GaAl₃P₂As₂ [Amm2] (+1.6% strain along the [100] axis, no transverse cell relaxation) was studied in PBEsol (remark: doubtful), where its total (electronic + ionic) dielectric constant equals 12.
Within r²SCAN+D4, Cs3TeO3F3 [R3] is found to have a total (electronic + ionic) dielectric constant of 8.